Computed values

LDA run on WMoGe4 (space group Cmmm), (010) surface, 4.1 Å film (remark: doubtful: it includes the strain energy of another functional's geometry) finished: specific surface energy = 1.81 J/m^2
HSEsol run on Ag1 Au2 Zn4(10-11) (space group R-3m), 3.7 Å film (remark: doubtful: it includes the strain energy of another functional's geometry) finished: specific surface energy = 1.03 J/m^2